| Formula | Space group | Functional | Result |
|---|---|---|---|
| Ca5Ga6O14 | Cmc21 | a fit to the RPA's screening (on r2SCAN's bands) | inverse range of the screening 1.37 Å⁻¹ |
| NaCl-type magnesium selenide | - | DFT (r2SCAN) | computed Kane energy of the transition across the least direct gap 17.05 eV |
| Au3Ag3Ge4Si6P12 | R3m | DFT (r2SCAN) | bulk modulus 86 GPa |
| BeHfSi | P63/mmc | r2SCAN+rVV10 | formation energy -0.70 eV/atom |